{"compound": "the reaction Mo(C6H6)2* → Mo(C6H6)* + C6H6* on Mo(110) precovered with 11.4 H per nm²", "system": "1.75 nm² cell", "method": "harmonic transition-state theory on rev-vdW-DF2", "remark": "this method missed its lab check on clean surfaces' barriers; DFT didn't follow the whole path; may be too fast, as any rise to the separated fragments isn't counted", "log10 of the forward rate constant in s⁻¹ at 200 °C": 0.5, "log10 of the forward rate constant in s⁻¹ at 300 °C": 2.5, "log10 of the forward rate constant in s⁻¹ at 400 °C": 3.9}
{"compound": "TaN(001)/a-Al2O3/TaN(001) (+4.8 O/nm²)", "system": "O atom (bonded to 1 Al at 1.75 Å and 1 Ta at 1.86 Å with an angle of 132°; 3.4 Å from the defect's centre; 2.0 Å into the amorphous Al2O3 from the electrode's outer plane) at an O vacancy (2.0 Å into the amorphous Al2O3 from the electrode's outer plane) in a stack", "method": "LAK ΔSCF on r2SCAN geometries", "remark": "atoms' shifts narrowly missed their lab check; one small model of the interface; the stack has a lower, rebuilt form; a lower structure may be missing; the oxide's binding energies are probably too high", "oxygen 1s photoelectron binding energy Eb below the Fermi level, calibrated to one experimental reference line [eV]": 531.01}
{"compound": "tetragonal SrTiO3", "system": "Zr dopant on a Ti site, defect charge of 0", "method": "DFT-r2SCAN", "remark": "such values missed their lab check", "initial-state chemical shift of the O 1s binding energy with respect to the defect-free host, averaged over 4 atoms located 2.0 Å from the center of the defect [eV]": -0.03, "initial-state chemical shift of the O 1s binding energy with respect to the defect-free host, averaged over 2 atoms located 2.1 Å from the center of the defect [eV]": -0.03, "O 1s binding energy shift relative to defect-free bulk in the initial-state approximation (single atom 4.2 Å from the defect centre) [eV]": 0.04}
{"compound": "amorphous In-Ga-Zn-O (In:Ga:Zn = 3:1:2)", "system": "O atom (bonded to 2 In and 2 Zn; 3.02 Å from the defect) at an O vacancy (charge 0; the missing O was bonded to 3 In and 1 Zn; nearest metals Zn at 1.5 Å, In at 2.0 Å, In at 2.4 Å, In at 2.7 Å and In at 3.4 Å)", "method": "LAK on r2SCAN geometries", "remark": "such values missed their lab check; a learned potential made the glass; includes a lasting rearrangement of the glass", "nuclear quadrupole coupling constant C_Q of ¹⁷O [MHz]": 4.50}
{"compound": "gas-phase dissociation CF2=CH → CF2 + CH", "system": "parent molecule: 2,2-difluorovinyl radical", "method": "PBE0-D3(BJ)//ωB97X-D3(BJ)", "remark": "not checked against measurements", "dissociation energy at 0 K [eV]": 5.30}
{"compound": "two-atom system of uncharged Ni and Cu in free space", "system": "lowest-energy state found, zero impact parameter, as a function of c.m. collision energy", "method": "scalar-relativistic PBE0", "remark": "not checked against measurements", "minimum internuclear distance at a collision energy of 1 eV [Å]": 1.695, "minimum internuclear distance at a collision energy of 3 eV [Å]": 1.592, "minimum internuclear distance at a collision energy of 10 eV [Å]": 1.409, "minimum internuclear distance at a collision energy of 30 eV [Å]": 1.203, "minimum internuclear distance at a collision energy of 100 eV [Å]": 0.963, "minimum internuclear distance at a collision energy of 300 eV [Å]": 0.746}
{"compound": "orthorhombic NiSi", "space_group": "Pnma, no. 62", "system": "Cr dopant on a Ni site", "method": "PBEsol + defect scattering theory", "remark": "not checked against measurements; it's magnetic in only some functionals", "Δρ0,avg/c in the dilute limit [μΩ cm per at.%]": 27.1}
{"compound": "decomposition SiHI2* → SiHI* + I* over MnP-structured RhSi (011), Si termination, axes b < a < c", "method": "RPBE//rev-vdW-DF2", "activation energy from the adsorbed reactant [eV]": 0.07}
{"compound": "o-Hf0.5Zr0.5O2(100)/a-SiO2 heterostructure", "system": "Hf atom (bonded to 6 O at 2.11 to 2.34 Å; 2.0 Å from the defect's centre; 4.0 Å into the orthorhombic Hf0.5Zr0.5O2 from the interface) at an O vacancy (charge 0; 3.0 Å into the orthorhombic Hf0.5Zr0.5O2 from the interface) in a stack", "method": "r2SCAN ΔSCF on HSE06 geometries", "remark": "atoms' shifts narrowly missed their lab check; one small model of the interface; the alloy is an ordered stand-in; the frozen core made Hf's shifts 21% too large in test molecules", "core-level Hf 4f binding-energy shift (relative to the mean line inside the orthorhombic Hf0.5Zr0.5O2 without the defect) [eV]": -0.72}
{"compound": "O-vacancy defect near the interface of an amorphous Al2O3 film on amorphous In3GaZn2O8", "system": "d = 2.6 Å from interface 1 into a-In3GaZn2O8, first shell 3 In / 1 Zn", "method": "TASK", "remark": "one site in one model; shallow levels aren't counted; the defect moves or rebonds away from this site; a lower structure may be missing", "stable charge state at the VBM of amorphous In3GaZn2O8 [e]": 2, "q(EF = E_CBM), a-In3GaZn2O8 [e]": 0.00}
{"compound": "gaseous PF3", "system": "name: phosphorus trifluoride", "method": "B2GP-PLYP-D3(BJ)//ωB97X-D3(BJ)", "remark": "not checked against measurements; the ion is at best metastable", "adiabatic electron affinity (AEA) [eV]": -0.34, "anion vertical detachment energy [eV]": 2.42}
{"compound": "amorphous SiO2 with 4.1×10¹⁴ OH/cm²", "system": "reaction O-H* + Ru(EtCp)(NC4H4) → O-Ru(EtCp)* + pyrrole (Ru(EtCp)(NC4H4) = (ethylcyclopentadienyl)(pyrrolyl)ruthenium), 1.45 nm² surface unit cell", "method": "HSE06-D3(BJ)//r2SCAN+rVV10", "remark": "r2SCAN+rVV10 missed its lab check on barriers; a lower path may exist; one patch of a glass that a learned potential made; the slab has a lower form", "surface reaction barrier starting from the adsorbed state [eV]": 1.23, "saddle-point energy relative to the isolated reactants [eV]": -0.40}
{"compound": "rhombohedral ZnInGaO4", "space_group": "R3m, no. 160", "system": "vanadium dopant on a Zn site, orientationally averaged, ordered configuration, 1×10²⁰ cm⁻³ defects in the +3 charge state, without scattering by free carriers", "method": "PBEsol (partly with r2SCAN force constants) + T-matrix and Boltzmann transport", "remark": "the same calculation in r2SCAN missed its lab check on dopants that give free carriers; the defect's scattering is probably a little low; the real, disordered material conducts heat much less well", "κph at T = 200 K [W/m·K]": 25.9, "κph at T = 400 K [W/m·K]": 12.6, "κph at T = 600 K [W/m·K]": 8.39}
{"compound": "the aqueous oxidation of the Si-Si bond of SiH2(OH)-Si(GeH3)3 (a cluster model of SiGe) by peracetic acid", "system": "3 further explicit waters, etchant at 1 mol/L, multistep oxidation", "method": "PBE0-D3(BJ)/SMD//B3LYP-D4", "remark": "this method missed its lab check", "effective activation Gibbs energy at 25 °C (maximum rise above the lowest preceding minimum, reactants included) [kJ mol⁻¹]": 71.0, "log₁₀(k_TST/s⁻¹) per bond (25 °C, [etchant] = 1 M)": 0.4}
{"compound": "amorphous In-Ga-Zn-O (In:Ga:Zn = 1:3:6)", "system": "Zn atom (bonded to 3 O; 2.74 Å from the defect) at an O vacancy (charge 0; the missing O was bonded to 4 Zn; nearest metals Zn at 1.6 Å, Zn at 1.7 Å, Zn at 1.8 Å, Zn at 1.9 Å and Zn at 2.7 Å)", "method": "DFT-r2SCAN", "remark": "not checked against measurements; a learned potential made the glass; with the core hole its sign may differ", "initial-state zinc 1s core-electron binding energy minus its mean value in the film without defects [eV]": 0.68, "initial-state Zn 1s core-level shift (CLS) from the same atom's binding energy in the pristine structure [eV]": 0.20}
{"compound": "NbCl5 adsorbed on bare NiAl(110)", "system": "coverage 1.08 per nm², intact", "method": "rev-vdW-DF2", "remark": "the same calculation in r2SCAN+rVV10 missed its lab check", "adsorption energy E_ads (negative = exothermic) [eV]": -1.99}
{"compound": "reaction Ti(CH3)* + H* → Ti* + CH4* on Al-terminated γ-TiAl(110)", "method": "r2SCAN+rVV10//rev-vdW-DF2", "remark": "the same calculation in rev-vdW-DF2 missed its lab check; the energy of spin polarization is rev-vdW-DF2's; the saddle is only one stage's, and another may be higher; DFT didn't follow the whole path; the slab's lower magnetic state isn't used", "E_act vs. separately adsorbed reactants [eV]": 0.93}
{"compound": "gaseous tetrakis(tert-butoxo)hafnium (Hf(OtBu)4)", "system": "C atom (bonded to O and 3 C; one of 4 alike), in the isolated-molecule limit", "method": "r2SCAN ΔSCF on r2SCAN+rVV10 geometries", "remark": "its lab check passed, but lacked some of these elements", "C 1s binding energy (referenced to the vacuum level, calibrated to one measured line) [eV]": 291.76, "C 1s CLS relative to C coordinated to 4 H in an isolated CH4 molecule [eV]": 0.92, "C 1s binding-energy shift excluding final-state relaxation, relative to C coordinated to 4 H in gaseous CH4 [eV]": 2.16, "final-state contribution to the C 1s core-level shift relative to C bonded to 4 H in gas-phase CH4 [eV]": -1.24}
{"compound": "cubic Ru", "space_group": "Fm-3m, no. 225", "system": "Ti_Ru at the (111) intrinsic stacking fault", "method": "r2SCAN (VASP)", "relaxation volume far from the fault [Å^3]": 2.3}
{"compound": "tetragonal Ta2Co", "space_group": "I4/mcm, no. 140", "system": "at the r2SCAN equilibrium geometry", "method": "HSE06 + Boltzmann transport with a constant mean free path", "remark": "the same calculation in r2SCAN missed its lab check", "apparent carrier concentration from the magnitude of the mean Hall coefficient at 295 K [×10²² cm⁻³]": 5.83, "μH(295 K) per nm of mean free path [cm² V⁻¹ s⁻¹]": 0.837}
{"compound": "substitutional N at the O site in a-InGaZnO with In:Ga:Zn = 3:1:1", "system": "first shell of the O site before the defect is introduced: Ga at 1.83 Å, In at 2.07 and 2.20 Å", "method": "HSE06 (relaxed in HSE06)", "remark": "a learned potential made the glass; not checked against measurements, and a related check on crystals missed; the RPA puts such levels lower in energy; one site in one model", "trap depth Ec − Et (+/-) [eV]": 0.42}
{"compound": "bare anatase TiO2(101)", "system": "etch step *OH + *OH → *O + H2O(g) (H2O forming from OH and a neighbouring OH; once the site has reacted with 2 HF), 1.16 nm² cell", "method": "HSE06-D3(BJ)//r2SCAN+rVV10", "remark": "not checked against measurements; a better way to the gas may need less; the initial surface may have a lower form", "overall activation energy with desorption included, taken as the largest climb from any state to a later one [eV]": 1.14}
{"compound": "gas-phase oxidative addition of NH3 to Ir(Me-amd)(CO)2 to give IrH(Me-amd)(NH2)(CO)2", "system": "Me-amd: N,N'-dimethylacetamidinate", "method": "ωB97X-D3(BJ)", "Ir Hirshfeld charge (product) [e]": 0.23}
{"compound": "polar orthorhombic (Pca21) ZrO2 with Y on 6.25% of the cation sites and compensating vacancies on 1.56% of the O sites, with the dopants filling adjacent cation planes in turn, normal to the polar phase's b axis", "system": "fully relaxed Zr30Y2O63 supercell", "method": "r2SCAN+rVV10", "average volume per cation [Å^3]": 34.25, "d_polar, anion average, referenced to fluorite sites [Å]": 0.271}
{"compound": "wurtzite AlN with 12.5% Be and 12.5% Si on the cation sublattice", "system": "fully relaxed, one Al36Be6Si6N48 SQS, lowest unconstrained polarization switching pathway found for 48 f.u.", "method": "HSE06 on r2SCAN+rVV10 geometries", "calculated bandgap energy (at the transition state) [eV]": 4.68}
{"compound": "hexagonal ZnO", "space_group": "P63mc, no. 186", "system": "Sb substituting for O at the I1 intrinsic stacking fault on (0001), defect charge of -1", "method": "HSE06 on r2SCAN geometries", "remark": "not checked against measurements", "dopant segregation energy at the site closest to the fault plane, taken from the side of the polar fault with the lower dopant energy, negative values meaning segregation is favored [eV]": -0.078, "dopant segregation energy at the most favorable site near the fault, taken from the side of the polar fault with the lower dopant energy, negative values meaning segregation is favored [eV]": -0.086}
{"compound": "amorphous Al2O3 with 7.2×10¹⁴ OH/cm²", "system": "reaction [C6H4N3]* + MoO2Cl2 → Cl* + [C6H4N3]MoO2Cl at a full inhibitor layer of benzotriazole (bound by benzotriazole + OH* → C6H4N3* + H2O; 3.6 per nm²), less one molecule per cell,, 1.11 nm² surface unit cell, gas-phase pressure of 10 Pa", "method": "transition-state theory on ωB97M-V//r2SCAN+rVV10", "remark": "not checked against measurements; from a constrained structure, not a true saddle; one patch of a glass that a learned potential made; the slab has a lower form; with estimated vibrations", "log10 of the net rate per site in s⁻¹ at 250 °C, for this reaction in the absence of competing ones": -6.8, "log10 of the net rate per site in s⁻¹ at 400 °C, for this reaction in the absence of competing ones": -5.6, "log10 of the net rate per site in s⁻¹ at 550 °C, for this reaction in the absence of competing ones": -4.8}
{"compound": "bare Si(001) slab with the (2×1) reconstruction", "system": "band of the rock of AsH2 bonded to Si (one mode per cell) at the reacting site after the step AsH3(g) → AsH2* + H* (at the two atoms of one dimer (bare Si and bare Si)), 2.4 nm² supercell", "method": "DFT-PBEsol", "remark": "not checked against measurements; the product may have lower forms; rough, from few k-points", "infrared intensity per cell, sum of the two in-plane polarizations [km/mol]": 60}
{"compound": "hydrogenated amorphous silicon carbonitride (SiCN:H) with 21% H (modelled as Si46N32C26H28)", "system": "reaction Si-H + HF → Si-F + H2 of one molecule with one Si-H bond, at one 1.49 Å bond picked as typical, with the attacked Si bonded to H at 1.49, N at 1.80, C at 1.88 and C at 1.96 Å, and the leaving H to 1 Si", "method": "PBE0-D3(BJ) on r2SCAN+rVV10 geometries", "remark": "the same calculation in r2SCAN+rVV10 missed its lab check on reaction energies; the glass is a bond-switching model; this glass's gap and easiest reactions may be those of defects", "reaction energy ΔE (from the isolated molecule and bare glass, byproduct released as gas, negative if favorable) [eV]": -1.32}
{"compound": "ZrO2:(Al,F) in the polar Pca2₁ phase, 3.12% cation-site Al and 1.56% anion-site F", "system": "zero pressure, single Zr31AlO63F SQS realization, uniform (no nucleation or domain walls) switching through the tetragonal phase", "method": "DFT-r2SCAN", "remark": "the same calculation in r2SCAN+rVV10 missed its lab check; real films switch at far lower fields", "intrinsic coercive field for forward switching, from the steepest slope of the energy path [MV/cm]": 9.3, "Ec,int from the path's maximum slope, backward direction [MV/cm]": 10.0}
{"compound": "clean (111) surface of rhodium", "system": "Cl atom (in Cl3Hf; bonded to Hf) of the adsorbed product of the step HfCl4 → HfCl3* + Cl*, at a coverage of 1.01/nm²", "method": "r2SCAN ΔSCF on r2SCAN+rVV10 geometries", "remark": "its lab check passed, but had no case like this; the product may have lower forms", "binding energy of the Cl 2p3/2 photoemission line (zero at the Fermi level, calibrated using one measured line) [eV]": 198.52}
{"compound": "β-Ga2O3 (C2/m) with 4.17% Nb occupancy of the Ga sublattice (N_Nb = 1.6×10²¹ cm⁻³)", "system": "neutral impurity under periodic boundary conditions, site surrounded by 6 O, site-symmetry group m (Cs), cell held at the undoped r2SCAN lattice, without spin-orbit coupling", "method": "TASK on r2SCAN geometries", "remark": "not checked against measurements; dopant states pin the Fermi level, so the carrier count is an estimate", "Fermi level position above the CBM [eV]": 0.344}